crystal	space group	case	theory	remark	net magnetic moment [μB per atom]	experimental value
VMnFe$_4$	P$\bar{6}$m2	at the lattice parameters of NbMnFe$_4$	DFT (PBE)	doubtful	1.56	-
L10 MnAl	-	-	DFT (PBEsol)	-	1.13	-
VSe	P63/mmc	on the lattice of NiSe	SCAN	-	1.15	-
NaLaRu$_2$O$_6$	P4/mmm	at the lattice parameters of NaLaSn$_2$O$_6$	optB88-vdW	-	0.33	-
Ca3InFeO6	R-3c	-	PBE+U	-	0.00	-
Co3NiCu3Zn	P-6m2	at 2 GPa	r2SCAN meta-GGA	-	0.70	-
cubic KMnF$_3$	-	in the ferromagnetic phase	DFT (PBEsol)	-	1.00	-
Mo$_2$IrCo	P3m1	biaxial ε$_∥$ = -0.5%, (0001) plane	DFT (PBEsol)	-	0.15	-
rhombohedral BiFeO$_3$	-	external pressure of 2.5 GPa	mBJ	-	0.00	BiFeO3 (perovskite): saturation moment per atom 0.01 μB (in a saturating field, 5 K, weak ferromagnetism of canted antiferromagnet, epitaxial film, SQUID magnetometry)
PdCo$_3$	R$\bar{3}$m	-	WC	-	1.36	-
Cs$_2$Mn$_6$O$_7$	P4$_2$/mnm	-	r2SCAN meta-GGA	-	0.00	-
Ba$_3$ZrRuSnO$_9$	Amm2	-	DFT (PBEsol)	-	0.14	-
MnFe$_2$Co	Cmmm	biaxial ε$_∥$ = +1.5%, (100) plane	DFT (PBEsol)	-	1.86	-
HfZr$_2$VO$_8$	Amm2	-	WC	-	0.08	-
CaCu5-type LaNi$_5$	P6/mmm	biaxial ε$_∥$ = +1.6%, (0001) plane	WC	-	0.17	-
Mn3AgZn4	Cmmm	on the lattice of Mn3CuZn4	DFT-LDA	-	0.93	-
MnS	P6$_3$/mmc	external pressure of 6 GPa	r2SCAN+rVV10	-	0.00	-
V$_3$WS$_4$Se$_4$	P$\bar{6}$m2	-	DFT (PBE)	-	0.20	-
Fe$_2$CoNi	P4/mmm	+1% biaxial strain parallel to (100), zero out-of-plane strain	TPSS	-	1.98	-
Sr$_2$VRuO$_6$	P$\bar{1}$	-	r2SCAN meta-GGA	-	0.22	-
antiperovskite Gd$_3$AlC	-	biaxial ε$_∥$ = +1%, (001) plane	DFT (PBE)	-	4.25	-
HfTaTiO$_6$	Imm2	-	DFT (PBE)	-	0.11	-
Cu2NiSe3	P-6m2	-	DFT (PBEsol)	-	0.02	-
Fe$_6$AuSn$_4$	R$\bar{3}$m	-	DFT (PBE)	-	1.15	-